Simulation summary

MgPdIn2 [Cmcm] / r²SCAN / palladium 4d density of states at the Fermi energy per eV per palladium atom: 0.13 / indium 5s density of states at the Fermi energy per eV per indium atom: 0.076 / indium 5p density of states at the Fermi energy per eV per indium atom: 0.33
SrNiO3 [Pm-3m] / HSE / calculated bandgap Eg for a single spin orientation: 2.90 eV
LaRh2Al2 [P4/nmm] / r²SCAN / Al 3p electron count per atom (filled states): 1.9 / band center ε_3p − EF of occupied Al states: -2.96 eV
MgMnP2O7 [C2] / r²SCAN+U / Neel temperature: 4.1 K / magnetic ordering temperature in the mean-field approximation: 5.8 K / Curie–Weiss temperature: -4.7 K / magnon band width: 0.66 meV / maximum magnon velocity: 0.40 km/s / smallest spin wave velocity: 0.10 km/s